DFT results

formula & symmetry & system & method & result \\
\hline
magnesium cadmium telluride (Mg3Cd2Te5) & R3m & - & r2SCAN+rVV10 & density ρ 4.58 g/cc; energy above the lowest-energy combination of other phases 2 meV per atom; E_coh 2.89 eV/atom \\
titanium tin oxide (TiSn2O6) & P4_2/mnm & - & DD-r2SCANH with spin-orbit coupling & difference between the lowest direct and fundamental band gaps (E_dir − E_g) in DD-r2SCANH 0.00 eV \\
La-Pt-Sn compound La3PtSn & Pnma & (101) surface & r2SCAN+rVV10 & surface energy σ 1.07 J m-2 \\
orthorhombic ZnSiN2 & Pna21 & (010) surface, atoms: as cut & DD-RSH-CAM, as a correction to r2SCAN+rVV10 & DD-RSH-CAM ionization potential 7.15 eV; DD-RSH-CAM electron affinity 1.54 eV \\